Simulation summary

Co3Al [#187], (11-20) slab, slab thickness = 7.7 Å by DFT-r2SCAN (remark: doubtful: it includes the strain energy of another functional's geometry) => specific surface energy 2.06 J m⁻²
NaCdSbS3 [#15], (110) slab, slab thickness = 8.5 Å by PBEsol+D3(BJ) (remark: doubtful: it includes the strain energy of another functional's geometry) => specific surface energy 0.56 J m⁻²
HfZrSbAs [P-6m2], (11-20) surface, 9.7 Å film by rev-vdW-DF2 (remark: doubtful: it includes the strain energy of another functional's geometry) => specific surface energy 1.63 J m⁻²
Cs2IrClBr5 [#107], (100) slab, slab thickness = 14.7 Å by DFT-HSE06 (remark: doubtful: it includes the strain energy of another functional's geometry) => specific surface energy 0.08 J m⁻²
neptunium monosulfide [#225], (001) slab, slab thickness = 5.4 Å by PBEsol+D4 => specific surface energy 1.52 J m⁻²
strontium dioxide [#63], (100) slab, slab thickness = 12.9 Å by HSE12 (remark: doubtful: it includes the strain energy of another functional's geometry) => specific surface energy 0.40 J m⁻²
Pd3CuIn2 [P4/mmm], (110) surface, 6.9 Å film by PET-MAD-S 1.6 (machine-learned potential) => specific surface energy 1.00 J m⁻²
Ti3AsSe3 [#176], (0001) slab, slab thickness = 8.8 Å by r2SCAN+rVV10 => specific surface energy 1.14 J m⁻²